Calculated properties

Crystal, Space group, System, Theory, Remark, Result, experiment
Na2FeO4, Cmcm, "Mg substituting for Na (6-fold site), 8.33% Mg", r2SCAN+rVV10, -, calculated largest eigenvalue gap in the neighborhood of the Fermi level 1.097 eV; calculated E_LUMO − E_HOMO 0.000 eV, -
SnSiO4, C2221, "neutral O vacancy (site 2 of 2), 24-atom cell, from the pure elements", PBEsol, -, formation energy E_f 3.45 eV, -
W3Al5, No. 47, -, revTPSS, -, N(E) within ~0.4 eV of EF 0.522 states/eV per atom, -
HfZr4Ta2N7, No. 12, -, TPSS, -, N(E) within ~0.4 eV of EF 0.341 states/eV per atom, -
Mg4SnGeSi2N8, P1, "neutral Si vacancy (site 1 of 2), 32-atom cell", r2SCAN+rVV10, doubtful, total spin magnetic moment of the cell 2 Bohr magnetons; maximum site-projected spin moment 0.640 Bohr magnetons, -
SnGe, F-43m, "(110) surface, 4.4 Å film, hydrogen-capped", PBE, -, calculated band-gap energy 1.40 eV, -
Rb4MoSeS3, No. 160, -, HSE06@PBE, -, maximum site-projected spin moment 1.363 Bohr magnetons, -
(100) C54 TiGe2 surface, -, t_film = 5.0 Å, PBEsol, -, average nearest-neighbor distance ⟨dNN⟩ 2.506 Å; extent of the slab's atomic coordinates along the surface normal 3.427 Å; minimum atomic pair distance r_min 2.461 Å, -
(001) Al2Si2O7 surface, No. 15, t_film = 4.4 Å, PBE0@PBE, -, electron affinity χ 1.65 eV, -
SiO2, Fddd, "neutral O vacancy (site 2 of 2), 36-atom cell", HSE06@PBE, -, calculated largest eigenvalue gap in the neighborhood of the Fermi level 6.751 eV; calculated E_LUMO − E_HOMO 6.751 eV, undoped SiO2 (phase not stated): band gap 9.0 eV (300 K)
TiO2, No. 152, -, HSE06, -, calculated band-gap energy 4.90 eV, "TiO2 (anatase, I41/amd): band gap 3.2 eV (bulk)"
Ti3Ta3Al2C4, No. 156, -, PBEsol, -, formation enthalpy -0.78 eV/atom, -
cubic SnTe, -, -, revTPSS, "doubtful: the k-points may have missed a band edge, or a crossing of bands", calculated E_LUMO − E_HOMO 0.051 eV, -
(11-20) Nb2SC MAX phase surface, No. 194, t_film = 8.2 Å, r²SCAN, doubtful: it includes the strain energy of another functional's geometry, surface energy σ 2.03 J m-2, -
MgCdZn2O4, No. 6, "gallium incorporated on the cadmium sublattice (GaCd) (site 1 of 2), sublattice concentration 1/4", PBE, doubtful: it includes the strain energy of another functional's geometry, substitution energy -1.54 eV, -
(110) Al3PN2 surface, No. 36, t_film = 15.1 Å, PBE, -, calculated band-gap energy 2.37 eV, -